Calculated properties

| Compound | Functional | net magnetization [μB/atom] |
|---|---|---|
| half-Heusler CaAuBi | r2SCAN meta-GGA | 0.00 |